Simulation summary

Formula	System	Functional	Remark	Result
surface reaction Ir(CH<sub>2</sub>CH)(C<sub>2</sub>H<sub>4</sub>)_ads → Ir(C<sub>2</sub>H<sub>4</sub>)_ads + CH<sub>2</sub>CH_ads over Ir(100)	-	optB88-vdW//rev-vdW-DF2	the same calculation in rev-vdW-DF2 missed its lab check	E<sub>a</sub> from the adsorbed reactant 0.34 eV
reaction N2H4* → 2 NH2* on Ru(0001) precovered with 1.9 chd per nm²	1.59 nm² cell, chd: 1,3-cyclohexadiene	RPBE//rev-vdW-DF2	-	E<sub>a</sub> from the adsorbed reactant 0.25 eV; E<sub>a</sub> of the reverse step, with the products adsorbed apart as the reference 2.06 eV